{"formula": "amorphous In-Zn oxide (In:Zn = 5:1)", "case": "O atom (bonded to 3 In at 2.06 to 2.17 Å), defect-free, quenched sample 4", "xc": "r²SCAN with semicore states", "remark": "such values missed their lab check; a learned potential made the glass", "electric quadrupole coupling constant C_Q of the O-17 nucleus [MHz]": 4.21}
{"formula": "amorphous In2O3", "case": "O atom (bonded to 4 In; 3.82 Å from the defect) at interstitial H (charge -1; as a hydroxyl; nearest metals In at 2.5 Å, In at 2.7 Å, In at 2.8 Å, In at 2.9 Å and In at 2.9 Å)", "xc": "LAK on r²SCAN geometries", "remark": "such values missed their lab check; a learned potential made the glass; it may ionize in a larger cell; metals trap two of the electrons, and in HSE06 such forms are almost never as stable as charge +1; includes a lasting rearrangement of the glass", "electric quadrupole coupling constant C_Q of the O-17 nucleus [MHz]": 1.15}
{"formula": "a-In-Zn-O (cation ratio In:Zn = 1:1)", "case": "O atom (bonded to 4 In; 2.97 Å from the defect) at interstitial H (charge -1; as a hydroxyl; nearest metals Zn at 2.3 Å, Zn at 2.5 Å, In at 2.8 Å, Zn at 3.3 Å and In at 3.3 Å)", "xc": "LAK on r²SCAN geometries", "remark": "such values missed their lab check; a learned potential made the glass; it may ionize in a larger cell; metals trap two of the electrons, and in HSE06 such forms are almost never as stable as charge +1", "electric quadrupole coupling constant C_Q of the O-17 nucleus [MHz]": -2.98}
{"formula": "a-In-Zn-O (cation ratio In:Zn = 1:2)", "case": "O atom (bonded to 2 In and 2 Zn; 2.90 Å from the defect) at an O vacancy with two H 4.1 and 4.2 Å away (charge 0; as two H on metals; the missing O was bonded to 4 In; the metals nearest to the vacant site are In at 2.3 Å, In at 2.6 Å, In at 2.6 Å, In at 2.8 Å and Zn at 3.0 Å)", "xc": "r²SCAN", "remark": "such values missed their lab check; a learned potential made the glass", "electric quadrupole coupling constant C_Q of the O-17 nucleus [MHz]": -1.93, "EFG asymmetry parameter η": 0.76}
{"formula": "amorphous Ga-Zn oxide (Ga:Zn = 1:1)", "case": "O atom (bonded to 2 Ga and 1 Zn; 3.99 Å from the defect) at interstitial H (charge -1; as H on metal; nearest metals Ga at 1.5 Å, Zn at 2.1 Å, Ga at 2.7 Å, Zn at 2.9 Å and Ga at 3.1 Å)", "xc": "HSE06 on r²SCAN geometries", "remark": "such values missed their lab check; a learned potential made the glass; usually not the lowest form at this charge", "electric quadrupole coupling constant C_Q of the O-17 nucleus [MHz]": 5.85}
{"formula": "a-Ga-Zn-O (cation ratio Ga:Zn = 5:1)", "case": "O atom (bonded to 2 Ga and 2 Zn; 3.61 Å from the defect) at an O vacancy (charge +2; the missing O was bonded to 3 Ga; nearest metals Ga at 2.0 Å, Ga at 2.2 Å, Ga at 2.2 Å, Ga at 3.1 Å and Ga at 3.6 Å)", "xc": "r²SCAN", "remark": "such values missed their lab check; a learned potential made the glass", "electric quadrupole coupling constant C_Q of the O-17 nucleus [MHz]": -2.65, "EFG asymmetry parameter η": 0.56}
{"formula": "a-In-Zn-O (cation ratio In:Zn = 2:1)", "case": "O atom (bonded to 3 In and 1 Zn at 1.99 to 2.29 Å), defect-free, quenched sample 8", "xc": "LAK on r²SCAN geometries", "remark": "such values missed their lab check; a learned potential made the glass", "electric quadrupole coupling constant C_Q of the O-17 nucleus [MHz]": -1.83}
{"formula": "a-In-Zn-O (cation ratio In:Zn = 1:5)", "case": "O atom (bonded to 4 Zn; 3.14 Å from the defect) at interstitial H (charge +1; as a hydroxyl; nearest metals Zn at 2.3 Å, Zn at 2.3 Å, Zn at 2.6 Å, Zn at 2.6 Å and Zn at 2.7 Å)", "xc": "HSE06 on r²SCAN geometries", "remark": "such values missed their lab check; a learned potential made the glass", "electric quadrupole coupling constant C_Q of the O-17 nucleus [MHz]": 3.26}